Calculations on HfRu4Al3 in Pmmm, #47 with r2SCAN (remark: metallic, and in good metals electrons carry most of the heat) yield a B/G of 2.02, a longitudinal speed of sound of 6.07 km/s, a speed of sound (transverse waves) of 3.31 km/s, an average sound velocity of 3.69 km/s, a θ_Debye of 454 K and an amorphous limit of the lattice thermal conductivity of 1.2 W/m·K.
Calculations on cubic Yb2Ge2O7 with r2SCAN yield a B/G of 1.73, a longitudinal speed of sound of 6.81 km/s, a speed of sound (transverse waves) of 3.89 km/s, an average sound velocity of 4.33 km/s, a θ_Debye of 583 K and an amorphous limit of the lattice thermal conductivity of 1.7 W/m·K.
Calculations on NiRh4Ga3 in Pmmm, #47 with r2SCAN (remark: metallic, and in good metals electrons carry most of the heat) yield a B/G of 2.46, a longitudinal speed of sound of 5.59 km/s, a speed of sound (transverse waves) of 2.87 km/s, an average sound velocity of 3.21 km/s, a θ_Debye of 404 K and an amorphous limit of the lattice thermal conductivity of 1.1 W/m·K.
With r2SCAN, we obtain for SrCuGe in I4_1md, #109 (remark: metallic, and in good metals electrons carry most of the heat) a B/G of 1.70, a longitudinal speed of sound of 4.44 km/s, a speed of sound (transverse waves) of 2.55 km/s, an average sound velocity of 2.83 km/s, a θ_Debye of 297 K and an amorphous limit of the lattice thermal conductivity of 0.66 W/m·K.
Calculations on Sr2Cu2ZnO2Se2 in I4/mmm, #139 with r2SCAN yield a B/G of 2.11, a longitudinal speed of sound of 4.65 km/s, a speed of sound (transverse waves) of 2.51 km/s, an average sound velocity of 2.80 km/s, a θ_Debye of 325 K and an amorphous limit of the lattice thermal conductivity of 0.82 W/m·K.
Calculations on Ti3TaRu4 in I4/mmm with r2SCAN (remark: metallic, and in good metals electrons carry most of the heat) yield a B/G of 2.03, a longitudinal speed of sound of 6.25 km/s, a speed of sound (transverse waves) of 3.41 km/s, an average sound velocity of 3.80 km/s, a θ_Debye of 462 K and an amorphous limit of the lattice thermal conductivity of 1.2 W/m·K.
With r2SCAN, we obtain for RbLa9Ir4O24 in I4/m, #87 a B/G of 2.38, a longitudinal speed of sound of 5.10 km/s, a speed of sound (transverse waves) of 2.65 km/s, an average sound velocity of 2.97 km/s, a θ_Debye of 365 K and an amorphous limit of the lattice thermal conductivity of 0.99 W/m·K.
With r2SCAN, we obtain for SrY4Ag5 in P4/mmm, #123 (remark: metallic, and in good metals electrons carry most of the heat) a B/G of 2.37, a longitudinal speed of sound of 3.80 km/s, a speed of sound (transverse waves) of 1.98 km/s, an average sound velocity of 2.21 km/s, a θ_Debye of 226 K and an amorphous limit of the lattice thermal conductivity of 0.51 W/m·K.
With r2SCAN, we obtain for NdMgSi2 in I4_1/amd, #141 (remark: metallic, and in good metals electrons carry most of the heat) a B/G of 1.37, a longitudinal speed of sound of 5.87 km/s, a speed of sound (transverse waves) of 3.57 km/s, an average sound velocity of 3.94 km/s, a θ_Debye of 427 K and an amorphous limit of the lattice thermal conductivity of 0.96 W/m·K.
Calculations on Sr2Cu3O2Se2 in I4/mmm, #139 with r2SCAN yield a B/G of 1.83, a longitudinal speed of sound of 4.68 km/s, a speed of sound (transverse waves) of 2.63 km/s, an average sound velocity of 2.93 km/s, a θ_Debye of 341 K and an amorphous limit of the lattice thermal conductivity of 0.85 W/m·K.
With r2SCAN, we obtain for LaAg5F8 in I-4m2, #119 a B/G of 8.64, a longitudinal speed of sound of 3.67 km/s, a speed of sound (transverse waves) of 1.16 km/s, an average sound velocity of 1.32 km/s, a θ_Debye of 159 K and an amorphous limit of the lattice thermal conductivity of 0.54 W/m·K.
With r2SCAN, we obtain for Ba4InSbO8 in Cmmm a B/G of 2.03, a longitudinal speed of sound of 5.16 km/s, a speed of sound (transverse waves) of 2.81 km/s, an average sound velocity of 3.14 km/s, a θ_Debye of 366 K and an amorphous limit of the lattice thermal conductivity of 0.92 W/m·K.
With r2SCAN, we obtain for Ni6GaSb in P4/mmm (remark: metallic, and in good metals electrons carry most of the heat) a B/G of 2.23, a longitudinal speed of sound of 5.72 km/s, a speed of sound (transverse waves) of 3.03 km/s, an average sound velocity of 3.38 km/s, a θ_Debye of 443 K and an amorphous limit of the lattice thermal conductivity of 1.3 W/m·K.
With r2SCAN, we obtain for Y6TeO12 in R-3, #148 a B/G of 2.03, a longitudinal speed of sound of 6.82 km/s, a speed of sound (transverse waves) of 3.72 km/s, an average sound velocity of 4.14 km/s, a θ_Debye of 517 K and an amorphous limit of the lattice thermal conductivity of 1.4 W/m·K.
With r2SCAN, we obtain for SrLaPt2In4 in Amm2, #38 (remark: metallic, and in good metals electrons carry most of the heat) a B/G of 2.55, a longitudinal speed of sound of 3.44 km/s, a speed of sound (transverse waves) of 1.75 km/s, an average sound velocity of 1.96 km/s, a θ_Debye of 202 K and an amorphous limit of the lattice thermal conductivity of 0.46 W/m·K.
With r2SCAN, we obtain for K3PdF6 in P2_1/c, #14 a B/G of 3.09, a longitudinal speed of sound of 4.09 km/s, a speed of sound (transverse waves) of 1.95 km/s, an average sound velocity of 2.19 km/s, a θ_Debye of 253 K and an amorphous limit of the lattice thermal conductivity of 0.67 W/m·K.
With r2SCAN, we obtain for K2Cd2TeO6 in C2/m, #12 a B/G of 2.11, a longitudinal speed of sound of 4.80 km/s, a speed of sound (transverse waves) of 2.59 km/s, an average sound velocity of 2.89 km/s, a θ_Debye of 343 K and an amorphous limit of the lattice thermal conductivity of 0.88 W/m·K.
With r2SCAN, we obtain for Nb2Ni12P7 in P-6 (remark: metallic, and in good metals electrons carry most of the heat) a B/G of 2.71, a longitudinal speed of sound of 6.53 km/s, a speed of sound (transverse waves) of 3.25 km/s, an average sound velocity of 3.64 km/s, a θ_Debye of 482 K and an amorphous limit of the lattice thermal conductivity of 1.4 W/m·K.
With r2SCAN, we obtain for HfTi4S8 in R-3m, #166 (remark: metallic, and in good metals electrons carry most of the heat) a B/G of 1.37, a longitudinal speed of sound of 5.89 km/s, a speed of sound (transverse waves) of 3.58 km/s, an average sound velocity of 3.95 km/s, a θ_Debye of 443 K and an amorphous limit of the lattice thermal conductivity of 1.0 W/m·K.
Calculations on Ca3PtGa3Ge2 in P-62m, #189 with r2SCAN (remark: metallic, and in good metals electrons carry most of the heat) yield a B/G of 1.44, a longitudinal speed of sound of 4.75 km/s, a speed of sound (transverse waves) of 2.85 km/s, an average sound velocity of 3.15 km/s, a θ_Debye of 345 K and an amorphous limit of the lattice thermal conductivity of 0.79 W/m·K.
With r2SCAN+U, we obtain for NaFe2F6 in P42nm a B/G of 2.76, a longitudinal speed of sound of 5.68 km/s, a speed of sound (transverse waves) of 2.81 km/s, an average sound velocity of 3.15 km/s, a θ_Debye of 405 K and an amorphous limit of the lattice thermal conductivity of 1.2 W/m·K.
With r2SCAN, we obtain for BaIrSn2Ge in I4mm (remark: metallic, and in good metals electrons carry most of the heat) a B/G of 1.95, a longitudinal speed of sound of 3.78 km/s, a speed of sound (transverse waves) of 2.09 km/s, an average sound velocity of 2.33 km/s, a θ_Debye of 237 K and an amorphous limit of the lattice thermal conductivity of 0.52 W/m·K.
Calculations on YSc2Se3 in Immm, #71 with r2SCAN (remark: metallic, and in good metals electrons carry most of the heat) yield a B/G of 2.08, a longitudinal speed of sound of 5.14 km/s, a speed of sound (transverse waves) of 2.78 km/s, an average sound velocity of 3.10 km/s, a θ_Debye of 332 K and an amorphous limit of the lattice thermal conductivity of 0.77 W/m·K.
Calculations on SrTaO2N in Cc, #9 with r2SCAN yield a B/G of 1.92, a longitudinal speed of sound of 5.77 km/s, a speed of sound (transverse waves) of 3.20 km/s, an average sound velocity of 3.56 km/s, a θ_Debye of 449 K and an amorphous limit of the lattice thermal conductivity of 1.2 W/m·K.
With r2SCAN, we obtain for BiCuO3 in P2_1/c, #14 a B/G of 1.44, a longitudinal speed of sound of 3.40 km/s, a speed of sound (transverse waves) of 2.04 km/s, an average sound velocity of 2.26 km/s, a θ_Debye of 282 K and an amorphous limit of the lattice thermal conductivity of 0.73 W/m·K.
With r2SCAN, we obtain for HfNbGa6 in P4/mmm (remark: metallic, and in good metals electrons carry most of the heat) a B/G of 1.32, a longitudinal speed of sound of 5.33 km/s, a speed of sound (transverse waves) of 3.27 km/s, an average sound velocity of 3.61 km/s, a θ_Debye of 425 K and an amorphous limit of the lattice thermal conductivity of 1.0 W/m·K.
With r2SCAN, we obtain for SrCaCu2Si2 in P-3m1, #164 (remark: metallic, and in good metals electrons carry most of the heat) a B/G of 2.09, a longitudinal speed of sound of 5.19 km/s, a speed of sound (transverse waves) of 2.81 km/s, an average sound velocity of 3.13 km/s, a θ_Debye of 336 K and an amorphous limit of the lattice thermal conductivity of 0.78 W/m·K.
Calculations on Ba3RhC4 in C2/m with r2SCAN (remark: metallic, and in good metals electrons carry most of the heat) yield a B/G of 2.77, a longitudinal speed of sound of 3.58 km/s, a speed of sound (transverse waves) of 1.76 km/s, an average sound velocity of 1.98 km/s, a θ_Debye of 211 K and an amorphous limit of the lattice thermal conductivity of 0.51 W/m·K.
Calculations on ReTe2 in P-1, #2 with r2SCAN+rVV10 yield a B/G of 1.67, a longitudinal speed of sound of 2.89 km/s, a speed of sound (transverse waves) of 1.67 km/s, an average sound velocity of 1.85 km/s, a θ_Debye of 186 K and an amorphous limit of the lattice thermal conductivity of 0.40 W/m·K.
With r2SCAN, we obtain for Ba2Sr2Au3 in I2_13, #199 (remark: metallic, and in good metals electrons carry most of the heat) a B/G of 3.08, a longitudinal speed of sound of 2.38 km/s, a speed of sound (transverse waves) of 1.13 km/s, an average sound velocity of 1.27 km/s, a θ_Debye of 117 K and an amorphous limit of the lattice thermal conductivity of 0.24 W/m·K.
With r2SCAN+rVV10, we obtain for Ca2RhGa in R3m, #160 (remark: metallic, and in good metals electrons carry most of the heat) a B/G of 3.31, a longitudinal speed of sound of 3.56 km/s, a speed of sound (transverse waves) of 1.65 km/s, an average sound velocity of 1.86 km/s, a θ_Debye of 182 K and an amorphous limit of the lattice thermal conductivity of 0.41 W/m·K.
With r2SCAN, we obtain for FePt5As in P4/mmm, #123 (remark: metallic, and in good metals electrons carry most of the heat) a B/G of 2.91, a longitudinal speed of sound of 4.35 km/s, a speed of sound (transverse waves) of 2.11 km/s, an average sound velocity of 2.37 km/s, a θ_Debye of 282 K and an amorphous limit of the lattice thermal conductivity of 0.76 W/m·K.